Simulation summary

DFT-r2SCAN predicts that the (210) surface of cubic Pb<sub>2</sub>AlTaO<sub>6</sub> (Fm-3m) has a surface energy per unit area of 1.02 J/m^2.

DFT-r2SCAN gives the (211) surface of orthorhombic Nb<sub>2</sub>O<sub>5</sub> (Pmmn) a surface energy per unit area of 0.82 J/m^2.

r2SCAN+rVV10 predicts that the (11-1) surface of monoclinic Tl<sub>2</sub>CS<sub>3</sub> (C2/c) has a surface energy per unit area of 0.25 J/m^2.

DFT-r2SCAN predicts that the (001) surface of Os5ZnAl7 (I4mm) has a surface energy per unit area of 1.54 J/m^2.